Simulation summary

K₂SnBi [Pbcm], r2SCAN-optimized geometry with lattice parameters c < a < b by r2SCAN + spin-orbit coupling (remark: without dispersion, so weakly bound layers or chains may lie too far apart) => ⟨v_F⟩ 7.15 ×10⁵ m/s
SrAu₂ [Imma], r²SCAN geometry, a < b < c setting by DFT-r2SCAN => ⟨v_F⟩ 8.90 ×10⁵ m/s
L12 ScRh₃, DFT-r2SCAN optimised crystal structure by DFT-PBEsol => ⟨v_F⟩ 5.02 ×10⁵ m/s
ScNi₂Si₂ [I4/mmm], DFT-r2SCAN optimised crystal structure by LAK => ⟨v_F⟩ 4.68 ×10⁵ m/s
Zr₅Sn₃Se [P6₃/mcm], DFT-r2SCAN optimised crystal structure by r2SCAN + spin-orbit coupling => ⟨v_F⟩ 3.80 ×10⁵ m/s
CaCu2P2 [I4/mmm], r2SCAN structure by LAK => ⟨v_F⟩ 4.82 ×10⁵ m/s
La₂Sn₅ [Cmmm], r2SCAN-relaxed structure, a < c < b by DFT-r2SCAN => ⟨v_F⟩ 6.41 ×10⁵ m/s
skutterudite LaPt₄Ge₁₂, DFT-r2SCAN optimised crystal structure by r2SCAN + spin-orbit coupling => ⟨v_F⟩ 4.13 ×10⁵ m/s
Li₂MgIn [Fm-3m], DFT-r2SCAN optimised crystal structure by r2SCAN + spin-orbit coupling => ⟨v_F⟩ 10.6 ×10⁵ m/s
B1 LuS, DFT-r2SCAN optimised crystal structure by LAK => ⟨v_F⟩ 10.5 ×10⁵ m/s
Zr₅CSb₃ [P6₃/mcm], DFT-r2SCAN optimised crystal structure by DFT-PBEsol => ⟨v_F⟩ 2.47 ×10⁵ m/s
Mo₃NiB₃ [Cmcm], r²SCAN geometry, a < b < c setting by DFT-PBEsol => ⟨v_F⟩ 4.12 ×10⁵ m/s
LiCa₂Ge₃ [Pnnm], r2SCAN-optimized geometry with lattice parameters c < a < b by r2SCAN + spin-orbit coupling => ⟨v_F⟩ 6.10 ×10⁵ m/s
LiAg2Ge [Fm-3m], r2SCAN structure by DFT-HSE06 => ⟨v_F⟩ 12.3 ×10⁵ m/s
Ta₅Ge₃B [P6₃/mcm], DFT-r2SCAN optimised crystal structure by DFT-PBEsol => ⟨v_F⟩ 4.30 ×10⁵ m/s
Sr2Cu2O5 [Pbam], r2SCAN structure, axes c < a < b by DFT-PBEsol (remark: it has a gap, or nearly one, in some functional, so may be no metal) => ⟨v_F⟩ 2.48 ×10⁵ m/s
Rh6Sn4B [P63/mmc], r2SCAN structure by DFT-r2SCAN => ⟨v_F⟩ 4.68 ×10⁵ m/s
ScRe₂O₆ [P2₁/c], r2SCAN-optimized geometry with lattice parameters b < c < a by DFT-r2SCAN => ⟨v_F⟩ 2.70 ×10⁵ m/s
BaAg [Pnma], r2SCAN structure, axes b < c < a by DFT-r2SCAN => ⟨v_F⟩ 3.94 ×10⁵ m/s
YPd₂Al [P6₃/mmc], DFT-r2SCAN optimised crystal structure by r2SCAN + spin-orbit coupling => ⟨v_F⟩ 6.25 ×10⁵ m/s
PtHg₂ [P4/mmm], DFT-r2SCAN optimised crystal structure by LAK (remark: the lattice has imaginary phonons at 295 K in one or more functionals) => ⟨v_F⟩ 11.6 ×10⁵ m/s
ZrBi₂ [Pnnm], r2SCAN-optimized geometry with lattice parameters c < a < b by DFT-HSE06 (remark: without dispersion, so weakly bound layers or chains may lie too far apart) => ⟨v_F⟩ 4.24 ×10⁵ m/s
Lu₃Ni₇B₂ [P6₃/mmc], DFT-r2SCAN optimised crystal structure by LAK => ⟨v_F⟩ 3.38 ×10⁵ m/s
CsCl-type LuCd, DFT-r2SCAN optimised crystal structure by LAK => ⟨v_F⟩ 6.77 ×10⁵ m/s
Lu₂Ni₃Si₅ [Ibam], r2SCAN-optimized geometry with lattice parameters c < a < b by DFT-r2SCAN => ⟨v_F⟩ 5.49 ×10⁵ m/s
hexagonal BaTiSe₃, DFT-r2SCAN optimised crystal structure by DFT-PBEsol (remark: without dispersion, so weakly bound layers or chains may lie too far apart) => ⟨v_F⟩ 3.55 ×10⁵ m/s
La₂Zn₃Ge₆ [Cmcm], r2SCAN-optimized geometry with lattice parameters c < a < b by r2SCAN + spin-orbit coupling => ⟨v_F⟩ 5.02 ×10⁵ m/s
Ca₄Rh₃H₁₂ [Im-3m], DFT-r2SCAN optimised crystal structure by DFT-r2SCAN => ⟨v_F⟩ 8.60 ×10⁵ m/s
ZrTe₃ [P2₁/m], crystal structure from r2SCAN, cell edges b, a, c in order of increasing length by r2SCAN + spin-orbit coupling (remark: without dispersion, so weakly bound layers or chains may lie too far apart) => ⟨v_F⟩ 5.59 ×10⁵ m/s
fluorite-type LaH2 [Fm-3m], r2SCAN structure by LAK => ⟨v_F⟩ 5.76 ×10⁵ m/s
La₅B₂N₆ [C2/m], r2SCAN-optimized geometry with lattice parameters b < c < a by LAK => ⟨v_F⟩ 4.99 ×10⁵ m/s
Bi4I [C2/m], r2SCAN structure, axes b < c < a by DFT-HSE06 (remark: without dispersion, so weakly bound layers or chains may lie too far apart) => ⟨v_F⟩ 5.06 ×10⁵ m/s